Calculated properties

Calculations on Mg on Al's site in θ-Al2O3 (space group C2/m) (charge 0, spin 1/2, on the Al site with 6 O at a mean 1.93 Å, about C1 symmetry, nucleus: Al with 6 O at 1.87 to 1.96 Å, 1.96 Å from the atom with the most spin) with r2SCAN on HSE06 geometries (remark: HSE06, which gave the structure, may spread the hole too far; the isotropic part lacks core polarization) yield a ²⁷Al isotropic hyperfine coupling constant of -13.1 MHz and a ²⁷Al dipolar hyperfine coupling b (A_∥ = a_iso + 2b) of 0.62 MHz.
With r2SCAN on HSE06 geometries, we obtain for B on Al's site next to interstitial N in wurtzite AlN (space group P63mc) (charge +1, spin 1, about Cs symmetry, nucleus: Al with 4 N at 1.87 to 1.90 Å, 4.2 Å from the atom with the most spin, mean of 2 alike) (remark: the ground state is unsure; the isotropic part lacks core polarization) a ²⁷Al isotropic hyperfine coupling constant of 8.00 MHz and a ²⁷Al dipolar hyperfine coupling b (A_∥ = a_iso + 2b) of 0.97 MHz.